Calculated properties

| crystal | symmetry | case | functional | remark | result |
|---|---|---|---|---|---|
| Ni2Al3 | P-3m1 | Cl migration by the interstitial mechanism, in the fastest direction, within the (001) plane, under 1 bar of Cl2, as if the solution stayed dilute and no compound formed | r2SCAN+rVV10 + harmonic transition-state theory on rescaled r2SCAN geometries and vibrations | not checked against measurements; the lowest interstitial has a host atom off its site, which may take a high barrier to reach; in the undisturbed crystal it would dissolve less, bind to vacancies much more strongly and perhaps move faster; one hop wasn't confirmed by a DFT saddle, so a barrier may be higher; reaching this path from the most stable site may cost more | log₁₀[Φ/(atoms m⁻¹ s⁻¹)] at 100 °C -21.8; log₁₀[Φ/(atoms m⁻¹ s⁻¹)] at 400 °C -4.1; log₁₀[Φ/(atoms m⁻¹ s⁻¹)] at 800 °C 4.2 |
| amorphous InGaZnO_x (In/Ga/Zn molar ratio 3/2/1) | - | O atom (bonded to 2 In, 1 Ga and 1 Zn; 2.50 Å from the defect) at interstitial H (charge -1; as H on metal; nearest metals Ga at 1.7 Å, Ga at 1.9 Å, Ga at 2.8 Å, Ga at 2.9 Å and In at 3.3 Å) | r2SCAN | such values missed their lab check; a learned potential made the glass; usually not the lowest form at this charge | electric quadrupole coupling constant C_Q of the O-17 nucleus -2.06 MHz; EFG asymmetry parameter η 0.86 |
| amorphous InGaZnO_x (In/Ga/Zn molar ratio 5/1/6) | - | O atom (bonded to 1 In, 1 Ga and 1 Zn; 2.70 Å from the defect) at an O vacancy holding one H (charge +1; as H on metal; the missing O was bonded to 4 Zn; nearest metals Zn at 1.9 Å, Zn at 1.9 Å, Zn at 1.9 Å, Zn at 2.2 Å and Ga at 3.4 Å) | LAK on r2SCAN geometries | such values missed their lab check; a learned potential made the glass | electric quadrupole coupling constant C_Q of the O-17 nucleus 3.78 MHz |
| gaseous ReO3Br | - | name: bromotrioxorhenium | binary-encounter-Bethe (BEB) theory on G0W0 levels//ωB97X-D3(BJ) | not checked against measurements | peak electron-impact TICS 12.2 Å²; electron energy at the peak of the ionisation cross section 86 eV |
| Y-doped tetragonal HfO2 (P42/nmc, 6.25% cation substitution, 1.56% of O sites vacant for charge compensation) with dopants sequentially filling adjacent cation planes perpendicular to the b axis of the polar phase | - | Hf30Y2O63 supercell, zero stress | r2SCAN+rVV10 | the tetragonal cell is distorted, and is tetragonal only on average | average bond distance of Hf to its bonded neighbors 2.132 Å |
| gas-phase conversion of MoO(CH3O)Cl3 to MoO(CH3O)2Cl2 via protonolysis by CH3OH with release of HCl | - | - | transition-state theory with Eckart tunneling on PW6B95-D3(BJ)//ωB97X-D3(BJ) | the same calculation in ωB97M-V missed its lab check on rates | log10 k at 100 °C (high-pressure limit, k in cm³ molecule⁻¹ s⁻¹) -15.3; log10 k at 200 °C (high-pressure limit, k in cm³ molecule⁻¹ s⁻¹) -15.2; log10 k at 300 °C (high-pressure limit, k in cm³ molecule⁻¹ s⁻¹) -15.0; log10 k at 400 °C (high-pressure limit, k in cm³ molecule⁻¹ s⁻¹) -14.9 |
| wurtzite gallium(III) nitride | P63mc | Sc_{Ga}–Fe_{Ga} pair, charge 0, spin 5/2, about C1 symmetry, nucleus: Ga with 4 N at 1.94 to 1.95 Å, 3.21 Å from the atom with the most spin | PBEsol on HSE06 geometries | - | spin-up minus spin-down electron count in the atom's Voronoi cell 0.014 electrons |
| chlorinated rutile TiO2(110), with 2.6 terminal Cl and 2.6 bridging Cl per nm² | - | recoil ejection of Cl from the surface, kick along the outward normal to the Cl atom, which has 1 Cl-Ti bond to the surface and is outermost, 1.15 nm² cell at 0 K | r2SCAN molecular dynamics | not checked against measurements | outward E_kin of Cl after escape (estimate for 4.646 eV recoil) 0.18 eV; outward E_kin of Cl after escape (estimate for 6.093 eV recoil) 1.72 eV |